Simulation summary

With r²SCAN's bands fitted to HSE06's (without spin-orbit coupling), we obtain for half-Heusler ScNiSb (temperature: 300, bands: hse06, carriers: holes, doping: 19) a HSE06 energy gap Eg of the underlying band structure of 0.39 eV.
With r²SCAN's bands fitted to HSE06's (without spin-orbit coupling), we obtain for rutile GeO2 (temperature: 300, bands: hse06, carriers: electrons, doping: 19) a HSE06 energy gap Eg of the underlying band structure of 3.74 eV.